Computed values

We ran HSE06 on interstitial Ar in HfZrO4 in Cmmm (remark: this charge state isn't settled) and found that its r_min(Ar–O), charge state q = 0 is 2.42 angstrom and its r_min(Ar–O), charge state q = -2 is 2.41 angstrom.